Compound	Space group	System	Functional	Calculated band gap [eV]
dimolybdenum phosphide	I4/mcm	-	optB88-vdW	0.00
TiGeO4	C2/m	(110) surface, 3.5 Å film	PBEsol+U	3.14
MoReS4	Pm	sheet, 2 layers	HSEsol	0.82
PtNiCu<sub>3</sub>(010) slab	Imm2	7.0 Å film	LDA	0.00
Zr<sub>5</sub>Fe<sub>4</sub>Co(101) slab	P4/mmm	9.2 Å film	HSE	0.00
KBH4	P42/nmc	(001) surface, 9.8 Å film	HSE	6.92
HfTi<sub>2</sub>Se	-	(110)-oriented slab, about 10 Å thick (on the ordered crystal's own axes)	HSE	0.00
K<sub>2</sub>B<sub>4</sub>BiPO<sub>12</sub>	P-1	-	HSE	3.59
Ti<sub>2</sub>PdS<sub>6</sub>	P-1	freestanding sheet, 3 layers	r²SCAN+D3(BJ)	0.48
beryllium hydride(110) slab	I-42d	11.1 Å film	HSE	5.31
Cs2KIrH6	Fm-3m	(110) surface, 12.4 Å film	LDA	1.79
LaCrS3	Pnma	(001) surface, 6.5 Å film	HISS	2.20